formula, symmetry, case, method, result
ErYC4, "Cmmm, No. 65", at the lattice parameters of LaYC4, PBEsol+SOC, density of states N(E) averaged over approximately E_F ± 0.2 eV 1.351 states/eV per atom; maximum atom-resolved spin moment 2.288 μB; magnitude of the largest atomic orbital magnetic moment 3.322 μB
TiCuZn, P4mm, -, DFT-PBEsol, density of states N(E) averaged over approximately E_F ± 0.2 eV 0.903 states/eV per atom; modulus of rigidity (Hill average) 37.13 GPa; Young's modulus (Voigt–Reuss–Hill average) 101.5 GPa; C11 136.9 GPa; C12 121.2 GPa; C13 119.4 GPa
AlY3Mg2, "P-3m1, No. 164", -, optB86b-vdW, density of states N(E) averaged over approximately E_F ± 0.2 eV 0.981 states/eV per atom
Ag3BaGe, "I4mm, No. 107", -, HISS, density of states N(E) averaged over approximately E_F ± 0.2 eV 0.312 states/eV per atom; modulus of rigidity (Hill average) 20.32 GPa; Young's modulus (Voigt–Reuss–Hill average) 54.10 GPa; C11 113.0 GPa; C12 11.69 GPa; C13 37.36 GPa
AlNbC, "P4/nmm, No. 129", -, DFT-PBEsol, density of states N(E) averaged over approximately E_F ± 0.2 eV 0.438 states/eV per atom; orientationally averaged unscreened plasma frequency 5.822 eV; in-plane Drude plasma frequency 6.384 eV; unscreened plasma frequency along c 4.494 eV; directionally averaged resistivity–mean free path product 10.04 10⁻¹⁶ Ω m²; basal-plane ρλ 8.516 10⁻¹⁶ Ω m²
ordered Ti0.25Zr0.75, "Pm-3m, No. 221", -, WC, density of states N(E) averaged over approximately E_F ± 0.2 eV 1.540 states/eV per atom; mean magnitude of the group velocity on the Fermi surface 4.003 10⁵ m/s
ordered Mg0.5Hg0.5S, "Pmmn, No. 59", -, MS-B86bl, density of states N(E) averaged over approximately E_F ± 0.2 eV 0.088 states/eV per atom
Ag2CuSc, "P4mm, No. 99", -, DFT (LDA), density of states N(E) averaged over approximately E_F ± 0.2 eV 0.446 states/eV per atom; mean magnitude of the group velocity on the Fermi surface 5.344 10⁵ m/s
Sn2Ag2Ba, "I4/mmm, No. 139", "(100)-plane biaxial strain: +1.5%, cell clamped out of plane", optB88-vdW, density of states N(E) averaged over approximately E_F ± 0.2 eV 0.395 states/eV per atom; ΔE vs. the undeformed cell 4.315 meV/atom; average in-plane stress (tensile positive) 1.496 GPa
HfY2N3, "I4/mmm, No. 139", -, DFT (LDA), density of states N(E) averaged over approximately E_F ± 0.2 eV 0.177 states/eV per atom
AlAu2Zn, "P63/mmc, No. 194", -, HISS+SOC, density of states N(E) averaged over approximately E_F ± 0.2 eV 0.170 states/eV per atom
ordered TaSi0.5Ge1.5, "Cm, No. 8", at the lattice parameters of Mo2SiGe3, DFT-PBEsol, density of states N(E) averaged over approximately E_F ± 0.2 eV 0.255 states/eV per atom; orientationally averaged unscreened plasma frequency 5.762 eV; directionally averaged resistivity–mean free path product 13.18 10⁻¹⁶ Ω m²
Cu2Ni, "P-3m1, No. 164", uniaxial [11-20] strain of +2.25%, DFT-PBEsol, density of states N(E) averaged over approximately E_F ± 0.2 eV 0.600 states/eV per atom; mean magnitude of the group velocity on the Fermi surface 4.710 10⁵ m/s; ΔE vs. the undeformed cell 3.607 meV/atom; σ_uniaxial (tensile > 0) 4.255 GPa
V2B3, "Cmcm, No. 63", "(001)-plane biaxial strain: +2%, cell clamped out of plane", r²SCAN+D3(BJ), density of states N(E) averaged over approximately E_F ± 0.2 eV 0.393 states/eV per atom; ΔE vs. the undeformed cell 14.72 meV/atom; average in-plane stress (tensile positive) 13.81 GPa
IrTa3, "Pm-3n, No. 223", -, DFT (LDA), density of states N(E) averaged over approximately E_F ± 0.2 eV 0.457 states/eV per atom
AlLu2Si2, "Immm, No. 71", at the lattice parameters of Hf2AlSi2, DFT-PBEsol, density of states N(E) averaged over approximately E_F ± 0.2 eV 0.424 states/eV per atom; orientationally averaged unscreened plasma frequency 4.632 eV; directionally averaged resistivity–mean free path product 13.66 10⁻¹⁶ Ω m²